Relaxed structures from a DFT study of Ti on Si's site at the Si core of the 30° Shockley partial in SiC (F-43m)

They can include metastable forms and reference structures, such as a clean host or a free molecule. Learned potentials proposed many of the starting structures, and made any amorphous part.

The defect in the dipole's cell (C288Si287Ti, charge +1, net moment 1 μB), relaxed in r2SCAN:
576
Lattice="16.4965 -15.1155 0.7512 15.6266 15.1155 -0.6638 0 0 12.3218" pbc="T T T"
C 9.607 7.228 -0.272
Si 20.336 5.35 -0.163
C 20.32 7.227 -0.173
Si 11.403 7.852 -0.191
Si 22.09 7.861 -0.232
C 11.42 9.751 -0.175
Si 13.271 2.825 -0.089
Si 18.611 2.832 -0.072
C 13.222 4.71 -0.141
C 18.57 4.714 -0.12
Si 15.002 5.337 -0.12
C 14.986 7.224 -0.134
Si 16.766 7.85 -0.129
C 16.771 9.736 -0.109
Si 13.218 10.368 -0.115
Si 18.549 10.362 -0.127
C 18.57 12.247 -0.077
C 13.264 12.264 -0.05
Si 11.667 0.3 0.042
Si 16.934 0.311 0.037
C 16.851 2.197 -0.049
Si 15.07 12.896 -0.028
C 9.975 -0.363 0.114
Si 9.988 -2.252 0.227
Si 20.629 -2.193 0.195
C 22.519 -5.336 0.322
C 24.324 -2.76 0.345
C 6.462 -5.392 0.449
Si 8.252 -4.815 0.362
Si 24.314 -4.692 0.392
C 8.273 -2.995 0.357
Si 4.708 -2.234 0.543
Si 26.177 -2.197 0.618
C 4.739 -0.338 0.653
Si 3.054 0.319 0.736
C 31.687 -0.322 0.832
C 26.472 -0.337 0.867
Si 29.94 0.319 0.872
C 3.24 2.21 0.907
Si 5.061 2.819 0.971
Si 26.543 2.913 1.115
C 5.099 4.712 1.056
C 26.555 4.777 1.16
Si 6.905 5.315 1.19
Si 8.707 7.866 1.242
C 7.37 -0.502 1.256
C 8.786 2.144 1.317
C 24.763 2.417 1.259
C 10.525 4.701 1.329
Si 22.986 5.399 1.289
C 22.981 7.26 1.295
Si 10.566 2.808 1.385
Si 21.253 2.853 1.416
C 15.902 4.71 1.43
C 21.23 4.732 1.371
Si 12.313 5.333 1.382
Si 17.675 5.34 1.42
C 12.303 7.225 1.362
C 17.657 7.223 1.407
Si 14.092 7.85 1.402
Si 19.43 7.851 1.379
C 14.106 9.741 1.424
C 19.43 9.731 1.396
Si 15.893 10.367 1.441
C 14.18 2.195 1.476
C 19.506 2.205 1.476
Si 15.949 2.825 1.479
C 15.935 12.258 1.499
Si 17.724 12.894 1.489
C 12.525 -0.325 1.621
C 17.833 -0.32 1.592
C 23.071 -0.329 1.585
Si 9.002 0.268 1.57
Si 14.279 0.309 1.586
Si 19.58 0.319 1.57
C 14.406 -12.902 1.679
Si 16.194 -12.271 1.662
C 16.233 -10.382 1.725
Si 18.02 -9.755 1.738
Si 16.218 -4.719 1.739
C 16.169 -2.835 1.691
Si 12.608 -2.209 1.706
Si 17.935 -2.205 1.69
Ti 24.866 0.504 1.67
Si 12.699 -9.726 1.77
C 12.693 -7.851 1.792
C 18.031 -7.866 1.763
Si 14.467 -7.228 1.762
Si 19.818 -7.243 1.801
C 19.807 -5.352 1.784
C 14.445 -5.346 1.751
Si 10.887 -4.733 1.813
Si 21.592 -4.723 1.835
C 10.855 -2.853 1.779
C 21.551 -2.835 1.776
Si 7.359 -2.303 1.837
Si 23.33 -2.177 1.809
C 23.415 -7.889 1.921
Si 9.134 -7.244 1.893
C 9.124 -5.378 1.906
C 25.216 -5.335 1.967
Si 5.575 -4.763 2.005
C 5.59 -2.892 2.032
Si 27.021 -4.733 2.108
Si 5.8 0.273 2.11
C 27.056 -2.832 2.181
Si 28.883 -2.226 2.251
C 2.195 -0.327 2.268
Si 0.454 0.316 2.314
C 29.045 -0.329 2.41
Si 27.342 0.338 2.485
C 5.99 2.153 2.502
C 27.38 2.229 2.632
Si 25.659 5.389 2.724
Si 7.818 2.743 2.78
Si 23.858 2.953 2.832
C 7.814 4.662 2.767
C 23.871 4.802 2.817
Si 9.607 5.317 2.842
C 9.608 7.227 2.809
C 13.219 4.707 2.94
Si 20.337 5.353 2.919
C 14.986 7.224 2.947
C 20.322 7.232 2.909
Si 11.403 7.851 2.889
Si 22.091 7.873 2.851
C 11.421 9.75 2.905
C 11.483 2.183 2.968
C 16.853 2.197 3.033
C 22.143 2.224 2.954
Si 13.265 2.819 2.994
Si 18.612 2.833 3.011
C 18.572 4.716 2.962
Si 15.001 5.335 2.961
Si 16.768 7.851 2.951
C 16.777 9.74 2.972
Si 13.219 10.366 2.966
Si 18.559 10.367 2.953
C 13.264 12.259 3.031
C 18.601 12.258 3.002
C 15.188 -0.322 3.134
C 20.455 -0.313 3.136
Si 11.585 0.302 3.135
Si 16.939 0.311 3.12
Si 22.185 0.329 3.077
Si 15.065 12.894 3.052
C 17.064 -12.904 3.191
Si 13.542 -12.257 3.239
Si 18.861 -12.275 3.206
C 13.509 -2.841 3.246
Si 15.269 -2.207 3.219
C 9.791 -0.343 3.215
C 13.568 -10.374 3.295
C 18.906 -10.385 3.28
Si 20.703 -9.766 3.337
Si 15.351 -9.747 3.275
C 15.353 -7.861 3.298
Si 11.802 -7.233 3.345
Si 17.135 -7.236 3.3
C 11.784 -5.357 3.338
C 17.116 -5.349 3.288
Si 13.551 -4.722 3.292
Si 18.896 -4.725 3.307
C 18.845 -2.837 3.255
Si 9.944 -2.219 3.312
Si 20.613 -2.2 3.273
C 10.03 -7.866 3.405
C 20.719 -7.87 3.355
Si 22.513 -7.247 3.433
C 22.515 -5.339 3.403
Si 8.217 -4.733 3.449
C 8.18 -2.817 3.449
C 24.309 -2.769 3.422
C 6.454 -5.371 3.531
Si 24.308 -4.695 3.471
Si 4.769 -2.243 3.619
Si 26.138 -2.194 3.708
C 4.949 -0.35 3.71
Si 3.151 0.303 3.8
C 26.259 -0.278 3.945
C 31.671 -0.325 3.915
Si 29.938 0.322 3.967
C 3.263 2.197 3.982
Si 5.076 2.809 4.044
C 5.105 4.707 4.129
Si 26.525 2.902 4.209
C 26.544 4.766 4.243
C 24.747 2.35 4.33
Si 6.907 5.315 4.267
Si 8.708 7.868 4.322
C 8.752 2.126 4.416
C 10.518 4.692 4.412
Si 22.984 5.402 4.375
C 12.301 7.223 4.443
C 22.98 7.262 4.373
Si 10.552 2.795 4.473
Si 21.256 2.851 4.5
C 15.903 4.71 4.51
C 21.231 4.732 4.453
Si 12.31 5.328 4.463
Si 17.675 5.34 4.501
C 17.656 7.222 4.488
Si 14.091 7.849 4.483
Si 19.43 7.85 4.461
C 14.105 9.741 4.505
C 19.428 9.728 4.48
Si 15.894 10.368 4.521
C 23.068 -0.313 4.605
C 14.182 2.194 4.555
C 19.507 2.204 4.562
Si 15.95 2.825 4.56
C 15.935 12.259 4.575
Si 17.725 12.895 4.562
Si 16.189 -12.267 4.743
C 12.532 -0.328 4.669
C 17.831 -0.32 4.683
Si 14.282 0.309 4.65
Si 19.576 0.319 4.661
Si 24.703 0.532 4.7
C 14.4 -12.9 4.759
C 16.23 -10.38 4.805
Si 18.018 -9.752 4.819
C 18.03 -7.863 4.844
Si 14.465 -7.23 4.844
C 14.444 -5.348 4.835
Si 16.217 -4.721 4.822
C 10.855 -2.858 4.834
C 16.168 -2.836 4.775
Si 12.609 -2.212 4.774
Si 17.934 -2.206 4.774
Si 8.93 0.261 4.822
Si 12.692 -9.733 4.853
C 12.689 -7.856 4.875
Si 19.818 -7.24 4.882
C 19.807 -5.349 4.865
Si 10.888 -4.736 4.88
Si 21.593 -4.718 4.915
C 21.55 -2.827 4.854
Si 23.324 -2.169 4.881
C 23.416 -7.888 4.999
Si 9.134 -7.246 4.954
C 9.125 -5.382 4.951
C 25.218 -5.331 5.046
Si 5.572 -4.768 5.098
C 5.577 -2.902 5.146
Si 7.337 -2.296 5.099
Si 27.023 -4.728 5.183
C 27.059 -2.823 5.25
Si 28.883 -2.217 5.327
C 2.204 -0.324 5.315
Si 0.456 0.316 5.374
Si 5.724 0.29 5.363
C 29.018 -0.319 5.469
Si 27.293 0.341 5.561
C 5.958 2.177 5.6
C 7.342 -0.491 5.679
C 27.377 2.229 5.712
C 7.808 4.671 5.848
Si 25.658 5.398 5.808
Si 7.799 2.758 5.871
Si 23.881 2.956 5.916
C 23.875 4.804 5.897
Si 9.605 5.32 5.923
C 9.608 7.229 5.889
Si 22.09 7.861 5.935
C 11.5 2.185 6.047
C 22.161 2.226 6.038
C 13.222 4.71 6.02
C 18.571 4.714 6.044
Si 15.002 5.337 6.041
Si 20.336 5.35 6.002
C 14.986 7.224 6.027
C 20.32 7.226 5.991
Si 11.403 7.854 5.968
Si 16.766 7.85 6.032
C 11.42 9.755 5.984
Si 13.218 10.372 6.046
Si 18.549 10.362 6.034
C 16.852 2.197 6.116
Si 13.271 2.824 6.073
Si 18.612 2.832 6.095
C 16.771 9.736 6.052
C 18.57 12.246 6.083
C 13.262 12.267 6.11
Si 15.067 12.898 6.132
C 15.174 -0.32 6.219
C 20.484 -0.311 6.223
Si 11.668 0.3 6.204
Si 16.933 0.311 6.206
Si 22.212 0.335 6.156
C 17.065 -12.904 6.266
Si 13.535 -12.26 6.321
Si 18.865 -12.275 6.281
C 13.5 -2.836 6.328
C 18.853 -2.834 6.337
Si 15.263 -2.205 6.302
C 9.975 -0.363 6.276
C 13.568 -10.375 6.376
C 18.908 -10.384 6.354
Si 20.706 -9.768 6.414
Si 15.35 -9.747 6.356
C 15.355 -7.861 6.379
C 20.722 -7.869 6.434
Si 11.799 -7.227 6.426
Si 17.136 -7.234 6.381
C 11.776 -5.35 6.42
C 17.12 -5.348 6.369
Si 13.546 -4.719 6.374
Si 18.9 -4.721 6.388
Si 9.988 -2.252 6.389
Si 20.624 -2.198 6.357
C 10.024 -7.85 6.486
Si 22.517 -7.244 6.513
C 22.521 -5.332 6.482
Si 8.252 -4.815 6.524
C 8.273 -2.995 6.519
C 24.328 -2.75 6.497
C 6.463 -5.392 6.612
Si 24.315 -4.684 6.55
Si 4.708 -2.234 6.703
Si 26.177 -2.19 6.797
C 4.739 -0.338 6.813
Si 3.054 0.319 6.897
C 31.675 -0.32 6.991
Si 29.921 0.321 7.046
C 26.422 -0.316 7.098
Si 24.776 0.526 7.062
C 3.24 2.211 7.068
Si 5.061 2.82 7.131
C 5.1 4.713 7.217
Si 26.541 2.91 7.293
C 26.552 4.773 7.321
C 7.37 -0.502 7.417
C 24.785 2.341 7.426
Si 6.905 5.317 7.35
Si 8.707 7.869 7.402
C 8.786 2.144 7.477
Si 10.566 2.809 7.546
C 10.525 4.701 7.49
C 21.234 4.73 7.534
Si 12.313 5.333 7.542
Si 22.991 5.391 7.461
C 12.303 7.226 7.522
C 22.983 7.256 7.46
Si 19.43 7.852 7.541
C 14.18 2.195 7.638
C 19.515 2.205 7.642
Si 15.949 2.826 7.642
Si 21.266 2.851 7.582
C 15.902 4.711 7.591
Si 17.674 5.341 7.582
C 17.656 7.224 7.568
Si 14.092 7.851 7.562
C 14.105 9.742 7.584
C 19.43 9.731 7.557
Si 15.893 10.369 7.601
Si 17.723 12.894 7.649
C 23.208 -0.271 7.712
Si 9.002 0.269 7.731
Si 14.278 0.31 7.75
Si 19.596 0.321 7.745
C 15.935 12.259 7.658
C 14.399 -12.901 7.839
Si 16.189 -12.27 7.822
C 12.525 -0.325 7.783
C 17.845 -0.318 7.763
C 16.232 -10.381 7.885
Si 18.021 -9.753 7.899
Si 12.697 -9.729 7.933
C 18.033 -7.862 7.924
Si 14.467 -7.228 7.923
C 14.446 -5.346 7.912
C 19.815 -5.342 7.944
Si 16.219 -4.718 7.901
C 10.855 -2.853 7.94
C 16.173 -2.833 7.854
C 21.575 -2.81 7.933
Si 12.608 -2.209 7.868
Si 17.94 -2.203 7.855
C 12.692 -7.853 7.953
Si 19.822 -7.237 7.962
Si 10.887 -4.733 7.974
Si 21.603 -4.708 7.994
Si 7.359 -2.303 7.998
Si 23.363 -2.148 7.966
C 23.415 -7.886 8.081
Si 9.135 -7.245 8.055
C 9.124 -5.379 8.067
C 25.218 -5.33 8.127
Si 5.575 -4.762 8.166
C 5.589 -2.892 8.194
Si 27.024 -4.732 8.269
C 27.063 -2.834 8.344
Si 5.8 0.274 8.27
Si 28.883 -2.212 8.415
C 2.195 -0.326 8.426
Si 0.453 0.317 8.472
C 29.018 -0.314 8.573
Si 27.278 0.345 8.648
C 5.99 2.153 8.662
C 27.386 2.234 8.798
Si 7.818 2.743 8.94
C 7.814 4.663 8.927
Si 25.662 5.385 8.887
Si 23.899 2.905 8.985
C 23.887 4.77 8.977
Si 9.607 5.318 9.002
C 9.608 7.227 8.969
Si 11.404 7.85 9.049
Si 22.091 7.872 9.012
C 11.482 2.184 9.129
C 22.169 2.229 9.119
C 13.218 4.708 9.101
C 18.572 4.717 9.122
Si 15 5.336 9.122
Si 20.338 5.353 9.08
C 14.986 7.225 9.107
C 20.322 7.232 9.07
Si 16.767 7.852 9.112
C 11.423 9.746 9.065
C 16.776 9.741 9.132
Si 13.219 10.368 9.126
Si 18.558 10.368 9.114
Si 22.278 0.355 9.227
C 16.856 2.198 9.194
Si 13.264 2.819 9.155
Si 18.615 2.834 9.173
C 13.266 12.261 9.19
C 18.6 12.259 9.162
Si 15.065 12.896 9.212
C 17.064 -12.903 9.35
C 15.192 -0.32 9.296
C 20.528 -0.304 9.296
Si 11.584 0.302 9.296
Si 16.944 0.313 9.284
Si 13.539 -12.258 9.403
Si 18.861 -12.274 9.366
C 18.907 -10.383 9.44
Si 15.351 -9.745 9.436
C 17.123 -5.344 9.449
C 13.511 -2.84 9.407
C 18.862 -2.828 9.416
Si 15.271 -2.205 9.381
Si 20.639 -2.191 9.435
C 9.79 -0.343 9.376
C 13.57 -10.372 9.457
Si 20.704 -9.764 9.497
C 15.356 -7.858 9.459
C 20.721 -7.866 9.516
Si 11.803 -7.233 9.506
Si 17.138 -7.232 9.461
C 11.785 -5.357 9.499
Si 13.552 -4.722 9.453
Si 18.904 -4.717 9.468
Si 9.944 -2.219 9.473
C 10.031 -7.868 9.567
Si 22.516 -7.243 9.593
C 22.52 -5.332 9.563
Si 8.217 -4.734 9.61
Si 24.314 -4.687 9.632
C 8.179 -2.818 9.61
C 24.324 -2.758 9.585
C 6.454 -5.372 9.692
Si 4.769 -2.242 9.78
Si 26.156 -2.19 9.874
C 4.949 -0.349 9.87
Si 3.151 0.303 9.959
C 31.675 -0.323 10.071
Si 29.94 0.323 10.114
C 3.263 2.198 10.141
C 26.326 -0.292 10.154
Si 5.076 2.809 10.204
C 5.105 4.708 10.29
Si 26.546 2.906 10.371
C 26.549 4.769 10.407
Si 6.907 5.316 10.427
C 24.776 2.328 10.522
Si 22.99 5.392 10.527
C 22.982 7.256 10.53
Si 8.708 7.868 10.483
C 8.752 2.126 10.577
Si 10.552 2.795 10.634
C 10.517 4.692 10.573
C 21.233 4.731 10.611
Si 12.309 5.328 10.624
C 12.301 7.222 10.604
C 17.656 7.223 10.648
Si 14.091 7.849 10.644
Si 19.429 7.851 10.621
C 19.427 9.729 10.641
C 14.181 2.195 10.715
C 19.514 2.206 10.718
Si 15.949 2.826 10.719
Si 21.264 2.852 10.659
C 15.902 4.711 10.67
Si 17.674 5.341 10.661
C 14.105 9.741 10.665
Si 15.893 10.368 10.681
C 15.936 12.259 10.735
Si 17.726 12.895 10.722
C 12.531 -0.328 10.829
C 17.85 -0.317 10.838
C 23.163 -0.292 10.821
Si 14.281 0.309 10.81
Si 19.606 0.322 10.817
Si 24.789 0.522 10.75
C 14.408 -12.897 10.919
Si 16.191 -12.266 10.902
C 16.174 -2.832 10.935
Si 12.608 -2.212 10.934
Si 17.943 -2.202 10.933
C 16.233 -10.377 10.966
Si 12.697 -9.73 11.015
Si 18.02 -9.75 10.98
C 12.692 -7.853 11.036
C 18.033 -7.86 11.005
Si 14.467 -7.228 11.005
Si 19.821 -7.237 11.043
C 14.446 -5.345 10.995
C 19.813 -5.343 11.026
Si 10.888 -4.736 11.041
Si 16.22 -4.718 10.982
C 10.855 -2.858 10.995
C 21.569 -2.816 11.017
Si 8.93 0.261 10.983
Si 9.135 -7.247 11.114
C 9.125 -5.383 11.112
Si 21.6 -4.712 11.076
Si 23.353 -2.169 11.057
C 23.416 -7.888 11.159
C 25.219 -5.333 11.207
Si 5.572 -4.767 11.258
Si 27.026 -4.735 11.344
C 5.577 -2.901 11.306
Si 7.337 -2.296 11.26
C 27.067 -2.84 11.408
Si 28.888 -2.216 11.487
C 2.207 -0.324 11.475
Si 0.459 0.316 11.531
Si 5.723 0.29 11.524
C 29.05 -0.318 11.626
Si 27.327 0.342 11.711
C 7.342 -0.49 11.84
C 5.958 2.177 11.761
C 27.399 2.235 11.873
Si 7.798 2.758 12.031
C 7.808 4.671 12.009
C 23.874 4.799 12.05
Si 25.656 5.397 11.967
Si 23.875 2.942 12.074
Si 9.605 5.319 12.084
C 11.499 2.185 12.207
C 22.156 2.232 12.2
Si 22.251 0.35 12.343
C 17.067 -12.904 12.426
Si 18.865 -12.276 12.441
C 15.174 -0.319 12.374
C 20.503 -0.304 12.377
Si 13.547 -12.255 12.48
C 13.574 -10.371 12.537
C 18.908 -10.385 12.515
Si 15.353 -9.744 12.516
C 15.357 -7.859 12.54
Si 17.138 -7.233 12.542
C 17.121 -5.346 12.53
Si 13.547 -4.718 12.534
Si 18.901 -4.72 12.548
C 13.5 -2.835 12.487
C 18.856 -2.831 12.496
Si 15.264 -2.204 12.46
Si 20.706 -9.769 12.574
C 20.722 -7.87 12.595
C 10.023 -7.849 12.647
Si 11.799 -7.226 12.587
C 11.776 -5.349 12.58
Si 22.516 -7.247 12.673
